Computed values

r2SCAN meta-GGA gives diffusion of the F_O-V_O complex in alpha-Al₂O₃ (path: the lowest for long-range travel, charge +3) (remark: the pair may not be bound; a rival form or path lies close; not checked against measurements) a lowest principal value of the saddle's elastic dipole less the ground state's orientation average (positive if it expands the crystal) of -4.7 eV, a middle principal value of the saddle's elastic dipole less the ground state's orientation average (positive if it expands the crystal) of 2.1 eV and a highest principal value of the saddle's elastic dipole less the ground state's orientation average (positive if it expands the crystal) of 12.6 eV. r2SCAN+rVV10 gives a polar o-phase (Pca21) Hf₀.₅Zr₀.₅O₂ (001) film with 6 layers of metal ions and vacuum on both sides (polar axis c, Hf and Zr in alternate planes, with 2 × (O added as a peroxide) on each face per 26 Å² cell, faces named by its polarization as cut) (remark: not checked against measurements; the film left that phase as it relaxed, and what it became depends on the search) a mean bond length of O bound to 3 cations (at the polarization's positive face) of 2.06 Å, a mean Bader charge of O bound to 3 cations (at the polarization's positive face) of -1.27 e, a mean bond length of O bound to 4 cations (at the polarization's positive face) of 2.23 Å, a mean Bader charge of O bound to 4 cations (at the polarization's positive face) of -1.34 e, a mean bond length of peroxide O bound to 2 cations (at the polarization's positive face) of 2.21 Å and a mean Bader charge of peroxide O bound to 2 cations (at the polarization's positive face) of -0.67 e. r2SCAN+rVV10 predicts that the reaction MoOCl4* + H2 → MoHOCl3* + HCl on amorphous Ta₂O₅ surface with 4.7 OH groups per nm² on which MoCl₅ has dissociated into adsorbed MoCl₄ and Cl (one O atom moves from the surface to Mo as the product relaxes) (simulation cell cross-section 1.27 nm²) (remark: one patch of a glass that a learned potential made; the precursor's own reaction is doubtful; the reference surface relaxed to a lower form; the slab has a lower form) has a Bader charge of the reacting Mo atom at the transition state of 2.16 e and a Bader charge of the reacting Cl atom at the transition state of -0.57 e. rev-vdW-DF2 gives Ni(acac)2 adsorbed on Al/Ni-terminated NiAl(110) precovered with 2.4 CH3 per nm² (1.64 nm² cell, acac: acetylacetonate) a shortest bond from adsorbate Ni to surface Ni of 2.56 Å, a shortest bond from adsorbate Ni to surface Al of 2.68 Å, a shortest bond from adsorbate O to surface Al of 1.92 Å, a longest C-C bond length within the adsorbate of 1.50 Å, a longest Ni-O bond length within the adsorbate of 2.06 Å and a longest C-O bond length within the adsorbate of 1.32 Å. ωB97M-V//r2SCAN+rVV10 gives the reaction NH3(g) → NH2* + H* (dissociative adsorption; NH2 goes to the Si atom and H to the Ge atom) at the two atoms of one dimer (bare Si and bare Ge) on otherwise H-terminated Si(001)-(2×1) (periodic surface cell, 2.36 nm²) (remark: not checked against measurements) an adsorption energy before reaction (negative if bound) of -1.55 eV and a reaction energy (from the separated reactants to the product) of -2.21 eV. transition-state theory on HSE06-D3(BJ)//r2SCAN+rVV10 gives the reaction [C5HF6O2]* + HfCl4 → Cl* + [C5HF6O2]HfCl3 at a full inhibitor layer of hexafluoroacetylacetone (enol) (bound by Hhfac + NH2* → C5HO2F6* + NH3; 1.7 per nm²) on a-Si₃N₄ with an areal density of 4.3 per nm² for NH₂ and 4.3 per nm² for NH (1.16 nm² surface unit cell, gas-phase pressure of 10 Pa) (remark: not checked against measurements; its edge-sharing tetrahedra may be unusually reactive; one patch of a glass that a learned potential made; the slab has a lower form; with estimated vibrations) a log10 of the net rate per site in s⁻¹, ignoring competing reactions (150 °C) of -14.2, a log10 of the net rate per site in s⁻¹, ignoring competing reactions (250 °C) of -11.7 and a log10 of the net rate per site in s⁻¹, ignoring competing reactions (350 °C) of -9.9. binary-encounter-Bethe (BEB) theory on Hartree-Fock orbitals with an ωB97M-V threshold predicts that gaseous SnMe2(vinyl) (name: dimethyl(vinyl)tin) (remark: not checked against measurements) has a peak total electron-impact ionization cross section of 15.2 Å² and an electron energy at the peak of the ionization cross section of 66 eV. LAK on r2SCAN geometries gives an O atom (neighbours Ga at 1.83 Å (which has 4 O), In at 2.11 Å (6 O), In at 2.12 Å (5 O); 2.74 Å from the defect) at an O vacancy holding one H (charge +1; as H on metal; the missing O was bonded to 2 In and 1 Ga; nearest metals Ga at 1.7 Å, In at 2.1 Å, In at 2.8 Å, Ga at 3.1 Å and Ga at 3.2 Å) in amorphous In-Ga oxide (In:Ga = 1:1) (remark: such values missed their lab check; a learned potential made the glass; the sign means little, as η is near 1) a quadrupole coupling C_Q of ¹⁷O of -4.91 MHz and a field-gradient asymmetry η of 0.87. r2SCAN+rVV10 gives the Ru adatom on pseudomorphic 2 ML Ta/Mo(110) (remark: this method missed its lab check on metal adatoms; the added element's arrangement is assumed) an adsorption energy from the free atom (negative if bound) of -6.602 eV. HSE06 hybrid DFT predicts that C on N's site next to a vacancy of N in wurtzite AlN (P63mc) (charge +3, spin 1/2, about Cs symmetry, nucleus: N with 4 Al at 1.80 to 1.92 Å, 3.1 Å from the atom with the most spin, mean of 2 alike) has a principal ¹⁴N hyperfine value (smallest in size) of -0.67 MHz, a principal ¹⁴N hyperfine value (middle in size) of -0.70 MHz, a principal ¹⁴N hyperfine value (largest in size) of 2.05 MHz and a core-polarization part of the isotropic ¹⁴N hyperfine coupling of -0.76 MHz. RPBE gives oxygen vacancy near the a-HfO₂/a-In₂O₃ interface (0.6 Å into the amorphous In2O3 from interface 1, total charge 0, reaction: the O vacancy + H2 → 2 H on its cations) (remark: one path at one site in one model; not checked against measurements) an energy of the initial state relative to the neutral site alone and H2 in the gas of 1.06 eV, an energy of the transition state relative to the neutral site alone and H2 in the gas of 2.26 eV and an energy of the final state relative to the neutral site alone and H2 in the gas of 1.53 eV. r2SCAN on r2SCAN+rVV10 geometries gives one He atom in hybrid organosilica glass (SiCOH) with CH₂ substituted for one in four bridging oxygens (simulation cell Si₃₂C₁₆O₄₈H₃₂) (bottleneck in one cell, ring of 8 Si + 2 C + 6 O, center 2.17 Å from the closest atom of the pristine glass, closest contact d(He–H) = 2.20 Å) (remark: not checked against measurements; the glass is a bond-switching model) a barrier to permeation (highest point of the easiest path through the glass, relative to the free gas) of 0.24 eV and a barrier to diffusion (highest point of the easiest path through the glass, relative to the lowest site) of 0.25 eV. r2SCAN meta-GGA gives interstitial oxygen at the (101) twin boundary in C54 TiSi₂ (area per solute 0.80 nm², axis convention a < b < c) (remark: not checked against measurements) a segregation energy from an interstitial site in bulk TiSi2 (negative if bound) (most stable site) of -0.46 eV. transition-state theory on ωB97M-V//r2SCAN+rVV10 gives the reaction O-Hf(NEtMe)2(OH)* + H2O → O-Hf(NEtMe)(OH)2* + HNEtMe (co-reactant's ligand exchange; following O-H* + Hf(NEtMe)4 → O-Hf(NEtMe)3* + HNEtMe and then O-Hf(NEtMe)3* + H2O → O-Hf(NEtMe)2(OH)* + HNEtMe; the grafted Hf is bonded to one O and one OH of the surface) on α-cristobalite SiO₂(101) terminated by 4.9 non-geminal single silanol groups per nm² (periodic surface cell, 1.63 nm²) (remark: r2SCAN+rVV10 missed its lab check on barriers; a lower path may exist) a log10 of the rate of crossing the barrier in s⁻¹ (from the gas at 1 Torr, per free site, 100 °C) of 4.9, a log10 of the rate of crossing the barrier in s⁻¹ (from the gas at 1 Torr, per free site, 200 °C) of 4.2, a log10 of the rate of crossing the barrier in s⁻¹ (from the gas at 1 Torr, per free site, 300 °C) of 3.7, a log10 of the rate of crossing the barrier in s⁻¹ (from the gas at 1 Torr, per free site, 400 °C) of 3.4, a log10 of the rate constant of crossing the barrier in s⁻¹ (from the adsorbed state, 100 °C) of 6.5 and a log10 of the rate constant of crossing the barrier in s⁻¹ (from the adsorbed state, 200 °C) of 7.7. r2SCAN meta-GGA gives the point defect Y_In in rhombohedral GaInZnO₄ (R3m, no. 160) a distance from the Y atom to its nearest neighbour, O (charge 0) of 2.26 Å and a displacement of the Y atom from the lattice site (charge 0) of 0.16 Å. a collision-limit estimate on r2SCAN-D4//PBE0-D3(BJ) predicts that the gas-phase reaction Hf(MeCp)(OtBu)3 → Hf(MeCp)(OtBu)2 + OtBu (remark: not checked against measurements) has a log10 of an upper bound on the high-pressure rate constant in s⁻¹ (200 °C) of -29.9, a log10 of an upper bound on the high-pressure rate constant in s⁻¹ (300 °C) of -21.0 and a log10 of an upper bound on the high-pressure rate constant in s⁻¹ (400 °C) of -14.8. r2SCAN+rVV10 predicts that a polar o-phase (Pca21) ZrO₂ (001) film with 6 layers of metal ions and vacuum on both sides (polar axis c, 1×2 cell, with 2 × (OH⁻ added on the positive face and H⁺ added on the negative face), doped with 2 N for O and 1 O vacancy per 53 Å² cell, dopants in the outermost cation layer at the polarization's positive face) (remark: not checked against measurements; includes a lasting rearrangement of the host; sensitive to the arrangement of H; the k-mesh can miss a band edge) has an ionisation energy (polarization's positive face) of 6.89 eV, an ionisation energy (polarization's negative face) of 5.37 eV, an electron affinity (polarization's positive face) of 3.28 eV, an electron affinity (polarization's negative face) of 1.76 eV and a calculated band gap (counting any surface states) of 3.61 eV. r2SCAN meta-GGA gives the point defect Ti_Si in hexagonal VSi₂ (P6₂22, no. 180) (remark: not checked against measurements) a formation energy relative to that of Ti's most stable site (extreme V-rich limit, where a native defect costs no energy) of 0.00 eV, a formation energy relative to that of Ti's most stable site (extreme Si-rich limit, where a native defect costs no energy) of 5.11 eV and a formation energy relative to that of Ti's most stable site (chemical potentials midway between their two extremes) of 2.48 eV. transition-state theory on r2SCAN+rVV10 gives the reaction Si-CH3 + HBr → Si-Br + CH4 of one molecule with one Si-CH3 bond in organosilicate glass (SiCOH) with CH3/Si = 2/3 (Si₂₇C₁₈O₄₅H₅₄ model) (representative scissile bond of 1.84 Å, attacked Si center bearing 3 O and 1 C, departing C bearing 3 H and 1 Si, angled 110°, 112° and 112° from that bond) (remark: not checked against measurements; the glass is a bond-switching model; may be several orders of magnitude too high; no tunnelling or back reaction) a log10 of the rate constant in s⁻¹ (once the molecule is beside the bond, 25 °C) of -18.2 and a log10 of the rate per bond in s⁻¹ (in equilibrium with the gas at 1 bar, 25 °C) of -19.4. r2SCAN-D4/SMD//B3LYP-D4 gives Si-Sn bond breaking by F⁻(aq) in SiGeSn modeled as a SiH₂(OH)-SnH₃ cluster (3 extra explicit H2O, [etchant] = 1 M, direct route, no adduct) (remark: this method missed its lab check) a Gibbs energy of the reactant complex relative to the separated reactants (25 °C) of 16.2 kJ/mol, a Gibbs energy of the first transition state relative to the separated reactants (Si-F forms and Si-Sn breaks, 25 °C) of 42.6 kJ/mol, a Gibbs energy of the intermediate relative to the separated reactants (with the bond broken and a new group on the center, 25 °C) of -22.7 kJ/mol, a Gibbs energy of the second transition state relative to the separated reactants (H transfer, 25 °C) of 1.2 kJ/mol and a Gibbs energy of the product complex relative to the separated reactants (25 °C) of -49.3 kJ/mol. LAK gives α-AuSe (r²SCAN geometry, b < c < a setting) (remark: without dispersion, so weakly bound layers or chains may lie too far apart; its Fermi surface is small, so slight doping could change this greatly) a mean Fermi velocity of 3.90 ×10⁵ m/s. r2SCAN meta-GGA gives a Ge dangling bond back-bonded to three O atoms near the GeO₂/Ge(001) interface (3.7 Å into the amorphous GeO2 from interface 2, total charge 0, reaction: Ge-H + H′2 → Ge-H′ + HH′) (remark: one path at one site in one model; the products have a lower arrangement; not checked against measurements) an energy of the final state relative to the neutral passivated site alone and H2 in the gas of 0.24 eV. r2SCAN + T-matrix and Boltzmann transport gives the point defect Re_Ga in zincblende GaAs (uncharged) (remark: this method missed its lab check) a lattice thermal conductivity at 300 K (1e17 defects/cm³) of 42.5 W/(m K), a lattice thermal conductivity at 300 K (1e18 defects/cm³) of 42.3 W/(m K), a lattice thermal conductivity at 300 K (1e19 defects/cm³) of 40.4 W/(m K), a lattice thermal conductivity at 300 K (1e20 defects/cm³) of 29.9 W/(m K) and a lattice thermal conductivity at 300 K (1e21 defects/cm³) of 12.6 W/(m K). transition-state theory on optB88-vdW//r2SCAN+rVV10 gives (cyclopentadienyl)tris(dimethylamido)hafnium adsorbed on a full inhibitor layer of ethanethiol (bound by EtSH → C2H5S* + ½ H2; 6.1 per nm²), less one molecule per cell, on bare Cu(111) slab (1.48 nm² surface unit cell, gas-phase pressure of 10 Pa) (remark: not checked against measurements; with estimated vibrations) a log10 of the equilibrium fractional coverage by the intact molecule, ignoring reactions (250 °C) of -6.6. ωB97X-D3(BJ) gives gaseous IrCp(NH3) (name: ammine(cyclopentadienyl)iridium) a zero-point energy of 3.336 eV. optB88-vdW//rev-vdW-DF2 predicts that W(OH)Cl₄ on Si-terminated tetragonal WSi₂(112) (remark: the same calculation in rev-vdW-DF2 missed its lab check; the surface itself rearranges; some starts fell apart, so it may be short-lived) has a formation energy (against W(s), HCl(g), H2O(g) and H2(g)) of -4.12 eV. ωB97M-V//ωB97X-D3(BJ) gives the gas-phase silylation Si(CH3)3(N(CH3)2) + SiH4 → CH3Si(CH3)2SiH3 + HN(CH3)2 (remark: not checked against measurements) an activation enthalpy at 298 K (from separated reactants, singlet path) of 188.4 kJ/mol. LAK on r2SCAN geometries gives an O atom (neighbours In at 2.16 Å (which has 4 O), In at 2.17 Å (5 O), In at 2.23 Å (6 O), In at 2.23 Å (6 O); 3.74 Å from the defect) at an O vacancy (charge +1; the missing O was bonded to 4 In; nearest metals In at 2.0 Å, In at 2.3 Å, In at 2.4 Å, In at 2.6 Å and In at 3.7 Å) in non-crystalline In–Ga–Zn oxide with [In]:[Ga]:[Zn] = 5:1:3 (remark: not checked against measurements; a learned potential made the glass; it may ionize in a larger cell; this form is never the stable one in HSE06) an isotropic ¹⁷O hyperfine coupling of -34.9 MHz, a principal ¹⁷O hyperfine value (smallest in size) of -26.6 MHz, a principal ¹⁷O hyperfine value (middle in size) of -26.8 MHz and a principal ¹⁷O hyperfine value (largest in size) of -51.4 MHz. ωB97M-V//ωB97X-D3(BJ) gives the gas-phase dissociation SiCpF2⁻ (rearranged) → SiF2⁻ + Cp (remark: not checked against measurements) a dissociation energy at 0 K of 2.98 eV. ωB97M-V//r2SCAN+rVV10 predicts that Br₂ on 1 ML H-capped Si(111) (one H atop each top Si) (not dissociated, surface concentration 0.87E14 cm-2) (remark: not checked against measurements; at best metastable, as a reacted form is lower in r2SCAN+rVV10) has an adsorption energy (negative if bound) of -0.16 eV. RPBE on rescaled r2SCAN geometries gives an unsupported 0.47-nm-thick nanosheet with (110) faces, made of cubic Nb (Im-3m, no. 229) (2 ML thick) a density of states at the Fermi level of 1.55 states/(eV atom). DD-RSH-CAM gives Ta on B's site in h-BN (P63/mmc) a distance from the Ta atom to its nearest neighbour, N (charge -1) of 1.97 Å, a displacement of the Ta atom from the lattice site (charge -1) of 1.27 Å, a distance from the Ta atom to its nearest neighbour, N (charge -2) of 2.01 Å and a displacement of the Ta atom from the lattice site (charge -2) of 1.38 Å.